DFT results

At the DFT-r2SCAN level, Co₂La₂Si₂C in No. 12 shows an avg. Bader vol. (La) of 21.4 Å³, an avg. Bader vol. (Co) of 14.0 Å³, an avg. Bader vol. (Si) of 20.3 Å³ and an avg. Bader vol. (C) of 12.8 Å³. At the DFT-r2SCAN level, Ti2Ni2Ga in P42/mnm shows an avg. Bader vol. (Ti) of 10.0 Å³, an avg. Bader vol. (Ni) of 15.5 Å³ and an avg. Bader vol. (Ga) of 17.3 Å³. According to r²SCAN+rVV10, IrTe₆I₃ in No. 167 has an avg. Bader vol. (Ir) of 20.1 Å³, an avg. Bader vol. (Te) of 31.8 Å³ and an avg. Bader vol. (I) of 44.6 Å³. At the DFT-r2SCAN level, HfVAl2 in P4/mmm shows an avg. Bader vol. (Hf) of 16.8 Å³, an avg. Bader vol. (V) of 14.8 Å³ and an avg. Bader vol. (Al) of 17.5 Å³. At the DFT-r2SCAN level, Sr6In2N in Fm-3m shows an avg. Bader vol. (Sr) of 24.6 Å³, an avg. Bader vol. (In) of 66.7 Å³ and an avg. Bader vol. (N) of 20.2 Å³. According to DFT-r2SCAN, Ra₄RbF₁₀ in No. 139 has an avg. Bader vol. (Rb) of 25.5 Å³, an avg. Bader vol. (Ra) of 28.1 Å³ and an avg. Bader vol. (F) of 17.3 Å³. According to DFT-r2SCAN, Nb3O5 in Cc has an avg. Bader vol. (Nb) of 10.9 Å³ and an avg. Bader vol. (O) of 12.4 Å³. According to r²SCAN+U, MgMn₃O₁₃P₃ in No. 11 has an avg. Bader vol. (Mg) of 5.1 Å³, an avg. Bader vol. (Mn) of 8.5 Å³, an avg. Bader vol. (P) of 2.7 Å³ and an avg. Bader vol. (O) of 14.1 Å³. According to DFT-r2SCAN, SrIr2Sn2 in I4/mmm has an avg. Bader vol. (Sr) of 18.3 Å³, an avg. Bader vol. (Ir) of 26.5 Å³ and an avg. Bader vol. (Sn) of 20.2 Å³. According to DFT-r2SCAN, Sr₂VP₃O₁₂ in No. 15 has an avg. Bader vol. (Sr) of 17.4 Å³, an avg. Bader vol. (V) of 6.2 Å³, an avg. Bader vol. (P) of 2.9 Å³ and an avg. Bader vol. (O) of 15.5 Å³. At the r²SCAN+rVV10 level, Np₃ThRb₃Se₈ in No. 12 shows an avg. Bader vol. (Rb) of 29.9 Å³, an avg. Bader vol. (Th) of 22.0 Å³, an avg. Bader vol. (Np) of 22.3 Å³ and an avg. Bader vol. (Se) of 39.7 Å³. At the r²SCAN+rVV10 level, PdC₁₀N₂H₁₀Cl₂ in No. 2 shows an avg. Bader vol. (N) of 12.0 Å³, an avg. Bader vol. (H) of 6.0 Å³, an avg. Bader vol. (Pd) of 18.1 Å³, an avg. Bader vol. (C) of 10.5 Å³ and an avg. Bader vol. (Cl) of 31.7 Å³. At the DFT-r2SCAN level, Cu6AuSi2 in C2/m shows an avg. Bader vol. (Cu) of 11.8 Å³, an avg. Bader vol. (Au) of 19.7 Å³ and an avg. Bader vol. (Si) of 13.2 Å³. At the DFT-r2SCAN level, open-framework silicon (Si24) shows an avg. Bader vol. (Si) of 21.4 Å³. At the r²SCAN+rVV10 level, Li₂CdC₂O₆ in No. 148 shows an avg. Bader vol. (Li) of 3.3 Å³, an avg. Bader vol. (Cd) of 13.9 Å³, an avg. Bader vol. (C) of 2.9 Å³ and an avg. Bader vol. (O) of 14.1 Å³. At the DFT-r2SCAN level, CuTiGe in No. 62 shows an avg. Bader vol. (Ti) of 11.0 Å³, an avg. Bader vol. (Cu) of 13.4 Å³ and an avg. Bader vol. (Ge) of 18.7 Å³. According to DFT-r2SCAN, Sc2Co12P7 in P-6 has an avg. Bader vol. (Sc) of 9.9 Å³, an avg. Bader vol. (Co) of 10.2 Å³ and an avg. Bader vol. (P) of 13.6 Å³. At the DFT-r2SCAN level, TaPdF₆ in No. 139 shows an avg. Bader vol. (Pd) of 21.4 Å³, an avg. Bader vol. (Ta) of 8.7 Å³ and an avg. Bader vol. (F) of 16.3 Å³. At the r²SCAN+rVV10 level, C₈H₅NOS₂ in No. 33 shows an avg. Bader vol. (C) of 10.2 Å³, an avg. Bader vol. (H) of 6.0 Å³, an avg. Bader vol. (O) of 18.2 Å³, an avg. Bader vol. (N) of 15.2 Å³ and an avg. Bader vol. (S) of 24.0 Å³. According to DFT-r2SCAN, La₂GeS₅ in No. 14 has an avg. Bader vol. (La) of 20.9 Å³, an avg. Bader vol. (Ge) of 12.6 Å³ and an avg. Bader vol. (S) of 27.5 Å³. According to DFT-r2SCAN, Co₂As (dicobalt arsenide) in No. 38 has an avg. Bader vol. (Co) of 10.7 Å³ and an avg. Bader vol. (As) of 14.8 Å³. At the r²SCAN+rVV10 level, Np₃CeNa₄Te₈ in No. 166 shows an avg. Bader vol. (Na) of 10.2 Å³, an avg. Bader vol. (Ce) of 22.5 Å³, an avg. Bader vol. (Np) of 23.9 Å³ and an avg. Bader vol. (Te) of 48.9 Å³. According to DFT-r2SCAN, KLaPdO3 in C2/m has an avg. Bader vol. (K) of 18.8 Å³, an avg. Bader vol. (La) of 18.4 Å³, an avg. Bader vol. (Pd) of 17.4 Å³ and an avg. Bader vol. (O) of 13.9 Å³. According to r²SCAN+U+rVV10, ScMnAgBr₆ in No. 163 has an avg. Bader vol. (Ag) of 20.2 Å³, an avg. Bader vol. (Mn) of 12.1 Å³, an avg. Bader vol. (Sc) of 10.3 Å³ and an avg. Bader vol. (Br) of 33.8 Å³.